Simulation summary

crystal & symmetry & system & functional & remark & net spin moment [μB per atom] \\
\hline
trigonal Ni9Al2Ge & P-3m1 & (0001) slab, 6.1 Å film & GGA-PBEsol & - & 0.13 \\
PbBiFeZrO6 & Imm2 & - & BLYP & - & 0.50 \\
monoclinic PtNi3 & C2/m & (110) slab, 8.8 Å film & GGA-PBE & - & 0.65 \\
orthorhombic NbVSn2O8 & Immm & - & LAK & - & 0.17 \\
hexagonal Co2PBr & P-6m2 & (11-20) slab, 4.8 Å film & GGA-PBEsol & - & 0.34 \\
gamma′-TiCo3 & - & (111) slab, 6.1 Å film & GGA-PBEsol & - & 0.75 \\
monoclinic Fe2GeSi & P2_1 & (100) slab, 4.6 Å film & LDA & - & 1.01 \\
tetragonal ZrCoNiSi2 & I-4m2 & (100) slab, 3.7 Å film & LDA & - & 0.00 \\
HfVS4 & C2/m & sheet, 2 layers & GGA-PBEsol & - & 0.17 \\
CsCrS2 & R-3m & (11-20) surface, 7.3 Å film & r²SCAN & - & 0.75 \\
hexagonal NiAg & P-6m2 & (11-20) slab, 5.4 Å film & GGA-PBEsol & doubtful & 0.21 \\
CuNi3 & Pm-3m & - & GGA-PBE & doubtful & 0.33 \\
VO2 & - & (100) film, about 9 Å thick, with Se for the outermost O & AM05 & - & 0.35 \\
L10 NiFe & P4/mmm & (110) surface, 7.0 Å film & GGA-PBEsol & - & 1.66 \\
hexagonal FeSb & P6_3/mmc & (11-20) slab, 8.0 Å film & GGA-PBE & - & 0.99 \\
VCrO2Cl2 & - & 2D sheet & r2SCAN+rVV10 & - & 0.83 \\
2H-BaMnO3 & P6_3/mmc & - & GGA-PBEsol & not the ground state & 0.60 \\
1T-Li2MnO2 & - & - & GGA-PBEsol & - & 1.00 \\
hcp Ni & P6_3/mmc & (10-10) slab, 8.6 Å film & GGA-PBE & - & 0.65 \\
4H-SrMnO3 & P6_3/mmc & - & r2SCANh & not the ground state & 0.60 \\
O1-CoO2 & P-3m1 & - & rev-vdW-DF2 & - & 0.22 \\
trigonal MnFe2 & P-3m1 & (0001) slab, 7.1 Å film & GGA-PBE & doubtful & 1.19 \\
Heusler MnNi2Sn & Fm-3m & (110) surface, 8.4 Å film & GGA-PBE & - & 1.08 \\
Cd & - & (001) film, about 11 Å thick, with Mn for the outermost Cd & optB86b-vdW & - & 1.66 \\